First-principles data

the second transition state in the aqueous cleavage of the Si-O bond of Si(OSiH3)3-OH (a cluster model of SiO2) by HF2⁻ with NH4⁺, 3 further explicit waters, etchant at 1 mol/L, its parts already together, associative path; at this point: H transfer by ωB97M-V/SMD//B3LYP-D4 => Si-O Wiberg bond order (bond to the leaving group) 0.48, q_IAO(central Si) 1.90 e, IAO partial charge of the leaving oxygen atom -0.76 e
third transition state in the aqueous cleavage of the Si-O bond of SiF3-OSO2OH (a cluster model of SiO2 in sulfuric acid) by acid hydrolysis with H3O⁺, 3 further explicit waters, etchant at 1 mol/L, associative path; at this point: Si-O breaks and 2 H transfers by ωB97M-V/SMD//B3LYP-D4 => Si-O Wiberg bond order (bond to the leaving group) 0.47, q_IAO(central Si) 2.02 e, IAO partial charge of the leaving oxygen atom -0.93 e
the second transition state in the aqueous cleavage of the Si-O bond of Si(OSiH3)2F-OSiH3 (a cluster model of SiO2) by HF with H3O⁺, 3 further explicit waters, etchant at 1 mol/L, its parts already together, associative path; at this point: H transfer by ωB97M-V/SMD//B3LYP-D4 => Si-O Wiberg bond order (bond to the leaving group) 0.48, q_IAO(central Si) 1.95 e, IAO partial charge of the leaving oxygen atom -0.93 e
second transition state in the aqueous cleavage of the Si-O bond of Si(OH)3-OSi(OH)3 (a cluster model of SiO2) by water (helped by F⁻), 3 further explicit waters, etchant at 1 mol/L, associative path; at this point: Si-O breaks and H transfer by ωB97M-V/SMD//B3LYP-D4 => Si-O Wiberg bond order (bond to the leaving group) 0.40, q_IAO(central Si) 1.88 e, IAO partial charge of the leaving oxygen atom -0.92 e